DFT results

formula	system	method	instantaneous restoring force experienced by the GeF moiety at time 150.38 fs [eV/Å]	instantaneous restoring force experienced by the GeF moiety at time 179.8 fs [eV/Å]	instantaneous restoring force experienced by the GeF moiety at time 212.49 fs [eV/Å]
(100) germanium substrate, originally bare with buckled dimers in a p(2×2) pattern, that has taken up 9.4 × 10¹⁴ F atoms cm⁻²	recoil ejection of GeF from the surface, E_kick = 5.927 eV away from the surface along its normal, on GeF as a whole, single run, 2 Ge-Ge and 2 Ge-F anchoring bonds, Ge 1.73 Å below the topmost atom, 1.28 nm² cell, 0 K	r²SCAN molecular dynamics	0.50	0.32	0.32